Computed values

| formula | case | functional | remark | result |
|---|---|---|---|---|
| reaction Al(C2H5)3* + CuCl* → Al(C2H5)3Cl* + Cu* on Al/Cu-terminated η2-CuAl(001) (axes b < c < a) | - | harmonic transition-state theory on RPBE//rev-vdW-DF2 | only an estimate, as no saddle converged | common logarithm of the rate constant of the forward reaction in s⁻¹ per site, at 200 °C and unit coverages 2.4; common logarithm of the rate constant of the forward reaction in s⁻¹ per site, at 300 °C and unit coverages 4.1; common logarithm of the rate constant of the forward reaction in s⁻¹ per site, at 400 °C and unit coverages 5.3; 300 °C reverse rate constant per site at unit coverages, log10(k/s⁻¹) 6.5 |
| the reaction RhH(CO)4* → Rh(CO)4* + H* on Rh(111) precovered with 9.9 H per nm² | 1.01 nm² cell | harmonic transition-state theory on RPBE//rev-vdW-DF2 | an adsorbed state may be short-lived; it may split as it lands; may be too fast, as any rise to the separated fragments isn't counted | base-10 logarithm of the forward reaction rate constant in s⁻¹ at 200 °C 13.0; base-10 logarithm of the forward reaction rate constant in s⁻¹ at 300 °C 13.1; base-10 logarithm of the forward reaction rate constant in s⁻¹ at 400 °C 13.1 |
| reaction TiF4* + SiI3* → TiF3* + SiFI3* on Si/Ti-terminated C54-TiSi2(131) (axes a < b < c) | - | harmonic transition-state theory on r²SCAN+rVV10//rev-vdW-DF2 | the same calculation in rev-vdW-DF2 missed its lab check on barriers; only an estimate, as no saddle converged | common logarithm of the rate constant of the forward reaction in s⁻¹ per site, at 200 °C and unit coverages -4.8; common logarithm of the rate constant of the forward reaction in s⁻¹ per site, at 300 °C and unit coverages -1.8; common logarithm of the rate constant of the forward reaction in s⁻¹ per site, at 400 °C and unit coverages 0.3 |
| OCHCH2CO* → CHCH2CO* + O* on Ir(100) | - | harmonic transition-state theory on r²SCAN+rVV10//rev-vdW-DF2 | the same calculation in rev-vdW-DF2 missed its lab check on barriers | base-10 logarithm of the forward reaction rate constant in s⁻¹ at 200 °C 6.7; base-10 logarithm of the forward reaction rate constant in s⁻¹ at 300 °C 7.8; base-10 logarithm of the forward reaction rate constant in s⁻¹ at 400 °C 8.6; 300 °C reverse rate constant per site at unit coverages, log10(k/s⁻¹) 4.9 |
| reaction Al(C2H5)2(EtCp)* → Al(C2H5)(EtCp)* + C2H5* on Al/Co-terminated CoAl(110) | - | harmonic transition-state theory on r²SCAN+rVV10//rev-vdW-DF2 | the same calculation in rev-vdW-DF2 missed its lab check on barriers; an adsorbate's ring lies on the surface, and has nearly left its metal; the slab's lower magnetic state isn't used | base-10 logarithm of the forward reaction rate constant in s⁻¹ at 200 °C 12.4; base-10 logarithm of the forward reaction rate constant in s⁻¹ at 300 °C 12.4; base-10 logarithm of the forward reaction rate constant in s⁻¹ at 400 °C 12.4 |
| reaction Ni(CH2CHCH2)2* → Ni(CH2CHCH2)* + CH2CHCH2* on Ni-terminated δ-Ni2Si(100) (axes b < a < c) precovered with 5.7 Cl per nm² | in-plane cell area 1.05 nm² | harmonic transition-state theory on RPBE//rev-vdW-DF2 | the saddle has no imaginary mode on a rigid slab; close to its periodic image, so may depend on the cell's size; may be too fast, as any rise to the separated fragments isn't counted; the reactant is unbound in this method, so this means little | base-10 logarithm of the forward reaction rate constant in s⁻¹ at 200 °C 5.4; base-10 logarithm of the forward reaction rate constant in s⁻¹ at 300 °C 6.7; base-10 logarithm of the forward reaction rate constant in s⁻¹ at 400 °C 7.6 |
| the reaction Co(CO)3(NO)* → Co(CO)3* + NO* on Co/Si-terminated CoSi(100) precovered with 20.5 Co per nm² | 1.17 nm² cell | harmonic transition-state theory on rev-vdW-DF2 | this method missed its lab check on clean surfaces' barriers; an adsorbed state may be short-lived; it may split as it lands; may be too fast, as any rise to the separated fragments isn't counted | base-10 logarithm of the forward reaction rate constant in s⁻¹ at 200 °C 11.5; base-10 logarithm of the forward reaction rate constant in s⁻¹ at 300 °C 11.9; base-10 logarithm of the forward reaction rate constant in s⁻¹ at 400 °C 12.2 |
| SiF2N(CH3)2* → N(CH3)2* + SiF2* on Co/Si-terminated CoSi2(110) | - | harmonic transition-state theory on RPBE//rev-vdW-DF2 | the saddle has no imaginary mode on a rigid slab | base-10 logarithm of the forward reaction rate constant in s⁻¹ at 200 °C 6.3; base-10 logarithm of the forward reaction rate constant in s⁻¹ at 300 °C 7.5; base-10 logarithm of the forward reaction rate constant in s⁻¹ at 400 °C 8.4; 300 °C reverse rate constant per site at unit coverages, log10(k/s⁻¹) 8.1 |
| the reaction CH3OH* → CH2OH* + H* on Mo(110) precovered with 8.9 Cl per nm² | 1.12 nm² cell | harmonic transition-state theory on rev-vdW-DF2 | this method missed its lab check on clean surfaces' barriers; the layer rearranges into a higher form than its reference, and a lower one may exist | base-10 logarithm of the forward reaction rate constant in s⁻¹ at 200 °C -4.4; base-10 logarithm of the forward reaction rate constant in s⁻¹ at 300 °C -1.9; base-10 logarithm of the forward reaction rate constant in s⁻¹ at 400 °C -0.1; 300 °C reverse rate constant per site at unit coverages, log10(k/s⁻¹) 9.6; log10 of the reactive sticking coefficient at 300 °C, neglecting site blocking by the layer -14.8 |
| cleavage of CH3CHCH2N(CH3)CH3* into CH3N(CH3)CH2CHCH2* and H* on the Al/Cu-terminated (101) surface of θ-phase CuAl2 | - | harmonic transition-state theory on optB88-vdW//rev-vdW-DF2 | the same calculation in rev-vdW-DF2 missed its lab check on barriers | base-10 logarithm of the forward reaction rate constant in s⁻¹ at 200 °C -1.8; base-10 logarithm of the forward reaction rate constant in s⁻¹ at 300 °C 0.8; base-10 logarithm of the forward reaction rate constant in s⁻¹ at 400 °C 2.6; 300 °C reverse rate constant per site at unit coverages, log10(k/s⁻¹) 2.6 |
| reaction (Cp)* → cyclo[CCHCHCHCH]* + H* on Si-terminated HfSi(210) (axes b < c < a) | - | harmonic transition-state theory on RPBE//rev-vdW-DF2 | - | base-10 logarithm of the forward reaction rate constant in s⁻¹ at 200 °C -3.5; base-10 logarithm of the forward reaction rate constant in s⁻¹ at 300 °C -0.7; base-10 logarithm of the forward reaction rate constant in s⁻¹ at 400 °C 1.3; 300 °C reverse rate constant per site at unit coverages, log10(k/s⁻¹) 2.0 |
| NH* → H* + N* on Al-terminated NiAl(100) | - | harmonic transition-state theory on RPBE//rev-vdW-DF2 | - | base-10 logarithm of the forward reaction rate constant in s⁻¹ at 200 °C -3.2; base-10 logarithm of the forward reaction rate constant in s⁻¹ at 300 °C -0.3; base-10 logarithm of the forward reaction rate constant in s⁻¹ at 400 °C 1.8; 300 °C reverse rate constant per site at unit coverages, log10(k/s⁻¹) -2.8 |
| elementary step CH3OH* → CH3* + OH* over Ru(0001) in the presence of 2.0 preadsorbed CH2CHCHCH2 species per nm² | in-plane cell area 1.02 nm² | harmonic transition-state theory on RPBE//rev-vdW-DF2 | a structure isn't fully relaxed; a lower path, on which other bonds change too, may exist; the reactant is unbound in this method, so this means little | base-10 logarithm of the forward reaction rate constant in s⁻¹ at 200 °C 3.3; base-10 logarithm of the forward reaction rate constant in s⁻¹ at 300 °C 5.4; base-10 logarithm of the forward reaction rate constant in s⁻¹ at 400 °C 6.9 |
| reaction Ni(CH3NC(CH3)NCH2)(Me-amd)* → Ni(Me-amd)* + CH3NC(CH3)NCH2* on Ni(111) | Me-amd: N,N'-dimethylacetamidinate | harmonic transition-state theory on RPBE//rev-vdW-DF2 | the barrier may be too low, as DFT didn't follow the whole path; DFT didn't follow the whole path | base-10 logarithm of the forward reaction rate constant in s⁻¹ at 200 °C 9.3; base-10 logarithm of the forward reaction rate constant in s⁻¹ at 300 °C 10.3; base-10 logarithm of the forward reaction rate constant in s⁻¹ at 400 °C 11.1; 300 °C reverse rate constant per site at unit coverages, log10(k/s⁻¹) 1.6 |
| reaction RuCp2* → Ru(cyclo[CCHCHCHCH])(Cp)* + H* on Al-terminated RuAl(100) precovered with 16.1 H per nm² | in-plane cell area 1.61 nm² | harmonic transition-state theory on r²SCAN+rVV10//rev-vdW-DF2 | the same calculation in rev-vdW-DF2 missed its lab check on clean surfaces' barriers; the barrier may be too high, as the path starts above the reactants' lowest state; the barrier may be too low, as DFT didn't follow the whole path; may be too fast, as any rise to the separated fragments isn't counted | base-10 logarithm of the forward reaction rate constant in s⁻¹ at 200 °C 6.2; base-10 logarithm of the forward reaction rate constant in s⁻¹ at 300 °C 7.4; base-10 logarithm of the forward reaction rate constant in s⁻¹ at 400 °C 8.2 |
| reaction Rh(CH2CHCH2)(CO)2* + H* → Rh(CO)2* + CH3CHCH2* on Si-terminated MnP-type RhSi(011) (axes b < a < c) precovered with 12.6 H per nm² | in-plane cell area 1.58 nm² | harmonic transition-state theory on RPBE//rev-vdW-DF2 | the layer rearranges into a higher form than its reference, and a lower one may exist; the barrier may be too low, as DFT didn't follow the whole path; DFT didn't follow the whole path; may be too fast, as any rise to the separated fragments isn't counted | common logarithm of the rate constant of the forward reaction in s⁻¹ per site, at 200 °C and unit coverages 3.1; common logarithm of the rate constant of the forward reaction in s⁻¹ per site, at 300 °C and unit coverages 4.9; common logarithm of the rate constant of the forward reaction in s⁻¹ per site, at 400 °C and unit coverages 6.2 |
| dissociative step Si2H6* → 2 SiH3* on the Si-terminated NbSi2(10-12) slab precovered to 6.5 Br nm⁻² | in-plane cell area 1.53 nm² | harmonic transition-state theory on rev-vdW-DF2 | this method missed its lab check on clean surfaces' barriers; the surface itself rearranges; an adsorbed state may be short-lived; the layer rearranges into a higher form than its reference, and a lower one may exist; only an estimate, as no saddle converged | base-10 logarithm of the forward reaction rate constant in s⁻¹ at 200 °C -6.0; base-10 logarithm of the forward reaction rate constant in s⁻¹ at 300 °C -3.2; base-10 logarithm of the forward reaction rate constant in s⁻¹ at 400 °C -1.2 |
| dissociation of adsorbed CH3CH2CHC into CH3CHCHC* and H* on Al-terminated Ni2Al3(10-11) | - | harmonic transition-state theory on RPBE//rev-vdW-DF2 | - | base-10 logarithm of the forward reaction rate constant in s⁻¹ at 200 °C 2.6; base-10 logarithm of the forward reaction rate constant in s⁻¹ at 300 °C 4.4; base-10 logarithm of the forward reaction rate constant in s⁻¹ at 400 °C 5.7; 300 °C reverse rate constant per site at unit coverages, log10(k/s⁻¹) 2.1 |
| *MoNI3 + *H → *MoNI2 + *HI over Mo/N-terminated β-phase Mo2N(001) | - | harmonic transition-state theory on RPBE//rev-vdW-DF2 | the program warned about an electronic state; the barrier may be far too high, as the path may not begin at the reactant's lowest pose; the path's real top is probably higher; probably too high; only an estimate, as no saddle converged | common logarithm of the rate constant of the forward reaction in s⁻¹ per site, at 200 °C and unit coverages -7.9; common logarithm of the rate constant of the forward reaction in s⁻¹ per site, at 300 °C and unit coverages -4.1; common logarithm of the rate constant of the forward reaction in s⁻¹ per site, at 400 °C and unit coverages -1.4; 300 °C reverse rate constant per site at unit coverages, log10(k/s⁻¹) 10.7 |
| elementary step *SiCl3I → *SiCl3 + *I on tetragonal-phase MoSi2(110) with mixed Mo/Si termination | - | harmonic transition-state theory on RPBE//rev-vdW-DF2 | - | base-10 logarithm of the forward reaction rate constant in s⁻¹ at 200 °C 9.5; base-10 logarithm of the forward reaction rate constant in s⁻¹ at 300 °C 10.0; base-10 logarithm of the forward reaction rate constant in s⁻¹ at 400 °C 10.4; 300 °C reverse rate constant per site at unit coverages, log10(k/s⁻¹) 5.6; log10 of the reactive sticking coefficient at 300 °C -0.6 |
| SiH3N(CH3)2* → N(CH3)2* + SiH3* on Ta-precovered, Si-terminated TaSi2(10-12) (17.7 Ta/nm²) | in-plane cell area 1.53 nm² | harmonic transition-state theory on optB88-vdW//rev-vdW-DF2 | the same calculation in rev-vdW-DF2 missed its lab check on clean surfaces' barriers; an adsorbed state may be short-lived; it may split as it lands; the layer has a lower arrangement that the search missed; may be too fast, as any rise to the separated fragments isn't counted; further bonds break past the saddle | base-10 logarithm of the forward reaction rate constant in s⁻¹ at 200 °C 11.0; base-10 logarithm of the forward reaction rate constant in s⁻¹ at 300 °C 11.4; base-10 logarithm of the forward reaction rate constant in s⁻¹ at 400 °C 11.7 |
| the reaction CNH2* → CNH* + H* on Pt(111) | - | harmonic transition-state theory on RPBE//rev-vdW-DF2 | - | base-10 logarithm of the forward reaction rate constant in s⁻¹ at 200 °C -3.3; base-10 logarithm of the forward reaction rate constant in s⁻¹ at 300 °C -0.6; base-10 logarithm of the forward reaction rate constant in s⁻¹ at 400 °C 1.3; 300 °C reverse rate constant per site at unit coverages, log10(k/s⁻¹) 3.1 |
| SiI2CH3* scission to SiICH3* + I* on Si-terminated ZrSi2 (021) (axis convention c < a < b) | - | harmonic transition-state theory on optB88-vdW//rev-vdW-DF2 | the same calculation in rev-vdW-DF2 missed its lab check on barriers | base-10 logarithm of the forward reaction rate constant in s⁻¹ at 200 °C 9.7; base-10 logarithm of the forward reaction rate constant in s⁻¹ at 300 °C 10.3; base-10 logarithm of the forward reaction rate constant in s⁻¹ at 400 °C 10.6; 300 °C reverse rate constant per site at unit coverages, log10(k/s⁻¹) 3.7 |
| the reaction SiH* → H* + Si* on Si-terminated Mo3Si(110) precovered with 4.4 Cl per nm² | 1.35 nm² cell | harmonic transition-state theory on RPBE//rev-vdW-DF2 | - | base-10 logarithm of the forward reaction rate constant in s⁻¹ at 200 °C 8.5; base-10 logarithm of the forward reaction rate constant in s⁻¹ at 300 °C 9.4; base-10 logarithm of the forward reaction rate constant in s⁻¹ at 400 °C 10.0; 300 °C reverse rate constant per site at unit coverages, log10(k/s⁻¹) 11.0 |
| NiCl2* → NiCl* + Cl* on I-precovered Ni/Si-terminated NiSi(111) (5.2 I/nm²) | in-plane cell area 1.16 nm² | harmonic transition-state theory on optB88-vdW//rev-vdW-DF2 | the same calculation in rev-vdW-DF2 missed its lab check on clean surfaces' barriers; the layer rearranges into a higher form than its reference, and a lower one may exist; it may split as it lands; the barrier may be too high, as the path starts above the reactants' lowest state; the saddle has no imaginary mode on a rigid slab; the saddle is mainly another motion than the bond's breaking | base-10 logarithm of the forward reaction rate constant in s⁻¹ at 200 °C 8.2; base-10 logarithm of the forward reaction rate constant in s⁻¹ at 300 °C 9.0; base-10 logarithm of the forward reaction rate constant in s⁻¹ at 400 °C 9.6 |
| the reaction Mo(N(CH3)2)4* + H* → Mo(N(CH3)2)3* + HN(CH3)2* on Si-terminated Mo5Si3(110) | - | harmonic transition-state theory on optB88-vdW//rev-vdW-DF2 | the same calculation in rev-vdW-DF2 missed its lab check on barriers; a lower path, on which other bonds change too, may exist; a much lower path may exist | common logarithm of the rate constant of the forward reaction in s⁻¹ per site, at 200 °C and unit coverages -12.4; common logarithm of the rate constant of the forward reaction in s⁻¹ per site, at 300 °C and unit coverages -8.4; common logarithm of the rate constant of the forward reaction in s⁻¹ per site, at 400 °C and unit coverages -5.6; 300 °C reverse rate constant per site at unit coverages, log10(k/s⁻¹) -12.8 |
| the reaction Ti(CH3)2Cp2* → Ti(CH3)Cp2* + CH3* on N/Ti-terminated TiN(100) | - | harmonic transition-state theory on optB88-vdW//rev-vdW-DF2 | the same calculation in rev-vdW-DF2 missed its lab check on barriers; the barrier may be too low, as DFT didn't follow the whole path | base-10 logarithm of the forward reaction rate constant in s⁻¹ at 200 °C 9.1; base-10 logarithm of the forward reaction rate constant in s⁻¹ at 300 °C 9.7; base-10 logarithm of the forward reaction rate constant in s⁻¹ at 400 °C 10.2; 300 °C reverse rate constant per site at unit coverages, log10(k/s⁻¹) 4.7; log10 of the reactive sticking coefficient at 300 °C 0.0 |